crystal, space group, system, method, remark, result
Ta2NbWS8, No. 156, "antimony replacing tantalum (SbTa) (site 2 of 2), site fraction 1/6", HSE06, doubtful: it includes the strain energy of another functional's geometry, substitution energy 5.25 eV
Ag4ZnIn2, No. 12, -, PBEsol, -, density of states within about 0.2 eV of the Fermi level 0.292 states/eV per atom; shear modulus (Hill average) 27.66 GPa; Young's modulus (Hill average) 75.03 GPa; Poisson's ratio (Hill average) 0.356; longitudinal speed of sound in a polycrystal 3.663 km/s; transverse speed of sound in a polycrystal 1.730 km/s